Computed values

Formula, Space group, Theory, Result
CaTi4O8, R-3m, DFT-PBEsol, unit-cell edge length a 5.851 Å; c-axis length 16.81 Å; crystal density 3.593 g cm⁻³; average nearest-neighbour interatomic distance 2.015 Å
Li2CoMn3O8, C2/m, PBE+U, unit-cell edge length a 10.00 Å; length of lattice vector b 5.798 Å; c-axis length 5.765 Å; angle β between the conventional lattice vectors a and c 122.3 deg